beta-Si3N4 (space group P63/m), Si on N's site next to Si on N's site, in its lowest form at each charge by HSE06 hybrid DFT (remark: not checked against measurements) => lowest eigenvalue of the elastic dipole tensor in charge state 0 (positive for lattice expansion) 23.7 eV, intermediate principal elastic dipole component, charge 0 (sign convention: positive = expansive) 63.8 eV, maximum eigenvalue of the elastic dipole tensor P$_{ij}$ for q = 0 (positive = expansive) 63.8 eV
MgO (space group Fm-3m), Ga on Mg's site next to N on O's site, in its lowest form at each charge by HSE06 hybrid DFT (remark: the supercell may bias an open shell's anisotropy; not checked against measurements) => lowest principal elastic dipole moment at charge +1 and E$_F$ = E$_v$ (positive sign: defect expands the lattice) -0.5 eV, elastic dipole tensor, middle principal component, q = +1, E$_F$ at VBM, positive if the defect expands the lattice 1.3 eV, P$_{max}$(q = +1, E$_F$ = E$_{VBM}$), largest eigenvalue of the elastic dipole tensor (positive = expansion) 5.9 eV
4H-SiC (space group P63mc), As on Si's site next to N on C's site, in its lowest form at each charge by DD-r2SCAN (remark: the pair may not be bound; not checked against measurements) => lowest principal elastic dipole moment at charge +2 and E$_F$ = E$_v$ (positive sign: defect expands the lattice) -6.5 eV, elastic dipole tensor, middle principal component, q = +2, E$_F$ at VBM, positive if the defect expands the lattice 2.3 eV, P$_{max}$(q = +2, E$_F$ = E$_{VBM}$), largest eigenvalue of the elastic dipole tensor (positive = expansion) 2.8 eV
InP, Sn–H complex (Sn$_\text{In}$–H$_\text{i}$), in its lowest form at each charge by r2SCAN meta-GGA (remark: the pair may not be bound) => lowest principal elastic dipole moment at charge +2 and E$_F$ = E$_v$ (positive sign: defect expands the lattice) 6.2 eV, elastic dipole tensor, middle principal component, q = +2, E$_F$ at VBM, positive if the defect expands the lattice 6.4 eV, P$_{max}$(q = +2, E$_F$ = E$_{VBM}$), largest eigenvalue of the elastic dipole tensor (positive = expansion) 9.6 eV
cubic diamond (C), Al–S complex (Al$_\text{C}$–S$_\text{C}$), in its lowest form at each charge by r2SCAN meta-GGA => lowest eigenvalue of the elastic dipole tensor in charge state 0 (positive for lattice expansion) 35.2 eV, intermediate principal elastic dipole component, charge 0 (sign convention: positive = expansive) 45.0 eV, maximum eigenvalue of the elastic dipole tensor P$_{ij}$ for q = 0 (positive = expansive) 75.1 eV
low quartz (SiO$_2$), Sn–O complex (Sn$_\text{Si}$–O$_\text{i}$), in its lowest form at each charge by r2SCAN meta-GGA (remark: the supercell may bias an open shell's anisotropy; not checked against measurements) => lowest principal elastic dipole moment at charge +2 and E$_F$ = E$_v$ (positive sign: defect expands the lattice) -1.2 eV, elastic dipole tensor, middle principal component, q = +2, E$_F$ at VBM, positive if the defect expands the lattice 5.7 eV, P$_{max}$(q = +2, E$_F$ = E$_{VBM}$), largest eigenvalue of the elastic dipole tensor (positive = expansion) 8.0 eV
rhombohedral LaAlO3 (space group R-3c), F on O's site next to a vacancy of La, in its lowest form at each charge by HSEsol (remark: rough, as the host's stress is far from linear; the supercell may bias an open shell's anisotropy; not checked against measurements) => lowest eigenvalue of the elastic dipole tensor in charge state 0 (positive for lattice expansion) -0.7 eV, intermediate principal elastic dipole component, charge 0 (sign convention: positive = expansive) -0.2 eV, maximum eigenvalue of the elastic dipole tensor P$_{ij}$ for q = 0 (positive = expansive) 0.8 eV
ZnTe, P–vacancy complex (P$_\text{Te}$–v$_\text{Te}$), in its lowest form at each charge by DD-r2SCAN (remark: not checked against measurements) => lowest principal elastic dipole moment at charge +1 and E$_F$ = E$_v$ (positive sign: defect expands the lattice) 1.3 eV, elastic dipole tensor, middle principal component, q = +1, E$_F$ at VBM, positive if the defect expands the lattice 1.4 eV, P$_{max}$(q = +1, E$_F$ = E$_{VBM}$), largest eigenvalue of the elastic dipole tensor (positive = expansion) 2.6 eV
GaN, F–Ge complex (F$_\text{N}$–Ge$_\text{Ga}$), in its lowest form at each charge by DD-r2SCAN (remark: the pair may not be bound; not checked against measurements) => lowest principal elastic dipole moment at charge +3 and E$_F$ = E$_v$ (positive sign: defect expands the lattice) 4.1 eV, elastic dipole tensor, middle principal component, q = +3, E$_F$ at VBM, positive if the defect expands the lattice 13.7 eV, P$_{max}$(q = +3, E$_F$ = E$_{VBM}$), largest eigenvalue of the elastic dipole tensor (positive = expansion) 14.3 eV
wurtzite AlN (space group P63mc), Sc on Al's site next to a vacancy of N, in its lowest form at each charge by r2SCAN meta-GGA (remark: not checked against measurements) => lowest eigenvalue of the elastic dipole tensor in charge state 0 (positive for lattice expansion) 0.9 eV, intermediate principal elastic dipole component, charge 0 (sign convention: positive = expansive) 6.6 eV, maximum eigenvalue of the elastic dipole tensor P$_{ij}$ for q = 0 (positive = expansive) 11.9 eV
cubic Y2O3 (space group Ia-3), Hf on Y's site next to interstitial H, in its lowest form at each charge by r2SCAN meta-GGA (remark: the pair may not be bound; not checked against measurements) => lowest principal elastic dipole moment at charge +2 and E$_F$ = E$_v$ (positive sign: defect expands the lattice) -5.9 eV, elastic dipole tensor, middle principal component, q = +2, E$_F$ at VBM, positive if the defect expands the lattice -2.2 eV, P$_{max}$(q = +2, E$_F$ = E$_{VBM}$), largest eigenvalue of the elastic dipole tensor (positive = expansion) -1.4 eV
CuAu-I ordered In$_{0.5}$Ga$_{0.5}$As (space group P$\bar{4}$m2), Br interstitial (Br$_\text{i}$), an ordered alloy, in the lowest form on its migration path by HSE06 hybrid DFT (remark: not checked against measurements) => lowest principal elastic dipole moment at charge -1 and E$_F$ = E$_v$ (positive sign: defect expands the lattice) 0.2 eV, elastic dipole tensor, middle principal component, q = -1, E$_F$ at VBM, positive if the defect expands the lattice 8.2 eV, P$_{max}$(q = -1, E$_F$ = E$_{VBM}$), largest eigenvalue of the elastic dipole tensor (positive = expansion) 23.5 eV
beta-Ga$_2$O$_3$, Ca–Mg complex (Ca$_\text{Ga}$–Mg$_\text{Ga}$), in its lowest form at each charge by HSEsol (remark: the pair may not be bound; not checked against measurements) => lowest principal elastic dipole moment at charge -2 and E$_F$ = E$_v$ (positive sign: defect expands the lattice) 16.6 eV, elastic dipole tensor, middle principal component, q = -2, E$_F$ at VBM, positive if the defect expands the lattice 18.2 eV, P$_{max}$(q = -2, E$_F$ = E$_{VBM}$), largest eigenvalue of the elastic dipole tensor (positive = expansion) 22.0 eV
θ-Al2O3 (space group C2/m), interstitial In, in the lowest form on its migration path by HSE06 hybrid DFT (remark: a rival form or path lies close; not checked against measurements) => lowest principal elastic dipole moment at charge +1 and E$_F$ = E$_v$ (positive sign: defect expands the lattice) 29.2 eV, elastic dipole tensor, middle principal component, q = +1, E$_F$ at VBM, positive if the defect expands the lattice 29.2 eV, P$_{max}$(q = +1, E$_F$ = E$_{VBM}$), largest eigenvalue of the elastic dipole tensor (positive = expansion) 51.1 eV
zircon (ZrSiO$_4$), La–P complex (La$_\text{Zr}$–P$_\text{Si}$), in its lowest form at each charge by r2SCAN meta-GGA (remark: not checked against measurements) => lowest principal elastic dipole moment at charge -2 and E$_F$ = E$_v$ (positive sign: defect expands the lattice) 27.6 eV, elastic dipole tensor, middle principal component, q = -2, E$_F$ at VBM, positive if the defect expands the lattice 31.2 eV, P$_{max}$(q = -2, E$_F$ = E$_{VBM}$), largest eigenvalue of the elastic dipole tensor (positive = expansion) 40.7 eV
ferroelectric orthorhombic HfO$_2$, F–Zr complex (F$_\text{O}$–Zr$_\text{Hf}$), in its lowest form at each charge by DD-r2SCAN (remark: the supercell may bias an open shell's anisotropy; not checked against measurements) => lowest eigenvalue of the elastic dipole tensor in charge state 0 (positive for lattice expansion) 1.9 eV, intermediate principal elastic dipole component, charge 0 (sign convention: positive = expansive) 4.8 eV, maximum eigenvalue of the elastic dipole tensor P$_{ij}$ for q = 0 (positive = expansive) 10.0 eV